DFT results

At the r2SCAN meta-GGA level, Zn3AgPt4La2 (P-4m2) shows a mean Bader basin volume (La) of 21.1 Å³, a mean Bader basin volume (Pt) of 23.5 Å³, a mean Bader basin volume (Ag) of 19.0 Å³ and a mean Bader basin volume (Zn) of 13.4 Å³. At the r2SCAN meta-GGA level, ZnAuNiTi (F-43m) shows a mean Bader basin volume (Ti) of 9.7 Å³, a mean Bader basin volume (Ni) of 14.5 Å³, a mean Bader basin volume (Au) of 21.0 Å³ and a mean Bader basin volume (Zn) of 12.1 Å³.